First-principles data

Formula  Space group  Case  expt.  Functional  Remark  Result
O3-NaCrO2  R-3m  -  -  r2SCAN  not the ground state  largest spin moment on one atom 2.895 μB
K4OI2  I4/mmm  -2% (100) biaxial strain  -  PET-OMat-S+D3(BJ) (machine-learned potential)  -  energy relative to the unstrained cell 3.487 meV/atom; mean in-plane stress, positive in tension -0.865 GPa
Zn6S5Se  P3m1  -  -  PBE  -  calculated band gap 1.48 eV
Al3Ge2 (aluminum germanide)  P4/mbm  -  -  TPSS  doubtful  density of states within about 0.2 eV of the Fermi level 0.353 states/eV per atom
TiPtS2Se2  P-3m1  -  -  rev-vdW-DF2  -  volume 20.3 Å³/atom
LuOs3B2 (lutetium osmium boride)  P6/mmm  +1.6% (10-10) biaxial strain  -  PET-MAD-S 1.6 (machine-learned potential)  -  energy relative to the unstrained cell 6.617 meV/atom; mean in-plane stress, positive in tension 5.073 GPa
Al2Cu intermetallic  P-3m1  +2% (0001) biaxial strain, out-of-plane dimension fixed  -  EAM (force field)  -  lowest optical phonon at the zone centre (negative if imaginary) 144.4 cm⁻¹
KBiHf2O6 (potassium bismuth hafnium oxide)  Pmm2  -1.5% axial strain in the [010] direction  -  PBE  -  volume 14.3 Å³/atom
NiCoRuAl3 intermetallic  P4mm  -  -  PET-OMat-S (machine-learned potential)  -  bulk modulus 171 GPa
In2Ga3AlN6 (indium gallium aluminum nitride)  Cm  +1.5% (100) biaxial strain  -  GFN1-xTB (tight binding)  -  volume 14.4 Å³/atom
ordered Mg0.5Hg0.5Se  R3m  P = 4.5 GPa  -  PBE+D3(BJ)  doubtful: the cell isn't fully relaxed  electron effective mass 0.05 m_e
CdZn5S6 (cadmium zinc sulfide)  R3m  +2% axial strain in the [0001] direction  -  PBEsol  -  electron effective mass 0.16 m_e
InTe (indium telluride)  Fm-3m  P = 1.5 GPa  -  PBE+D3  -  density of states within about 0.2 eV of the Fermi level 0.458 states/eV per atom
Ni2In3 intermetallic  P-3m1  P = 16 GPa  -  PBE  -  density of states within about 0.2 eV of the Fermi level 0.295 states/eV per atom
4H-SiC  P63mc  initial space group P63mc  Young's modulus = 435 GPa (4-layer polytype, ceramic, mixed 4H/6H, powder with 0.6 wt% O, 3.21 g/cm3), C11 = 502 GPa (hexagonal (4H, 6H), single crystal, one value given for both 4H and 6H), C12 = 95 GPa (hexagonal (4H, 6H), single crystal, one value given for both 4H and 6H), C13 = 52 GPa (4H, 300 K); SiC (phase not stated): shear modulus = 181 GPa (ceramic, 99.99% pure)  GFN1-xTB (tight binding)  -  shear modulus (Hill average) 135.0 GPa; Young's modulus (Hill average) 331.8 GPa; elastic constant C11 398.6 GPa; elastic constant C12 124.5 GPa; elastic constant C13 83.30 GPa
HfSi4C5  I-4m2  -  -  PET-MAD-S 1.6+D3(BJ) (machine-learned potential)  -  formation energy -0.25 eV/atom
GeO  -  nanosheet, at the lattice parameters of NiO  -  PBEsol  doubtful  lowest optical phonon at the zone centre (negative if imaginary) -106.7 cm⁻¹
MnMoP2 (manganese molybdenum phosphide)  P-3m1  -  -  r2SCAN  -  density of states within about 0.2 eV of the Fermi level 0.455 states/eV per atom; mean Fermi velocity 4.242 10⁵ m/s; spin polarisation near the Fermi level -1.28 %; largest spin moment on one atom 2.264 μB
Ti3SiC4  P-43m  -  -  GFN1-xTB (tight binding)  -  lowest optical phonon at the zone centre (negative if imaginary) 153.9 cm⁻¹
ordered Cd0.5Mg0.5S  P3m1  -  -  PBE  -  volume 24.6 Å³/atom
HfZrTi2O8  C222  -1.5% uniaxial strain along [010]  -  PET-MAD-S 1.6 (machine-learned potential)  -  energy relative to the unstrained cell 1.187 meV/atom; uniaxial stress, positive in tension -1.947 GPa
W2MoC2Si  Amm2  -  -  PET-MAD-S 1.6 (machine-learned potential)  -  formation energy -0.05 eV/atom
ZnPbSTe  R3m  -  -  PET-OMAD-S (machine-learned potential)  -  lowest optical phonon at the zone centre (negative if imaginary) 53.87 cm⁻¹
Nb3Mo3PtAl  Pmm2  -  -  PET-MAD-S 1.6 (machine-learned potential)  -  formation energy -0.31 eV/atom
ordered Sc0.5In0.5N  P3m1  -  -  PBE  -  hole mass (harmonic mean over directions) 0.422 m_e; energy relative to the P-3m1 order 8.605 meV/atom
ordered Ta0.5Nb0.5O2  P21/c  -1.5% axial strain in the [100] direction  -  PBE  -  density of states within about 0.4 eV of the Fermi level 0.428 states/eV per atom
Ag8S (silver sulfide)  Immm  initial space group: Immm  -  r2SCAN  -  formation energy 0.14 eV/atom
RbCoSiO4  Pnma  -  -  PBE+U  -  volume 16.5 Å³/atom
BiSb3Se6  R3m  -4.5% (0001) biaxial strain  -  LDA  -  volume 24.8 Å³/atom
SmCo4B (samarium cobalt boride)  P6/mmm  -  -  PBE  -  volume 12.6 Å³/atom
Fe2CoPd2Ni3  C2/m  +0.8% biaxial strain in the (010) plane  -  PBEsol  -  density of states within about 0.2 eV of the Fermi level 0.742 states/eV per atom; spin polarisation near the Fermi level -62.58 %; largest spin moment on one atom 2.958 μB; energy relative to the unstrained cell 1.837 meV/atom
HFeO2  Pmn21  +0.8% biaxial strain in the (001) plane  unstrained HFeO2 (goethite, Pnma): density = 4.28 g/cm³ (specific gravity)  PBEsol  -  lattice constant a 2.800 Å; lattice constant b 4.237 Å; lattice constant c 4.669 Å; density 5.327 g/cm³; mean distance to the nearest neighbour 1.355 Å; shortest distance from H to its first shell of neighbours 1.076 Å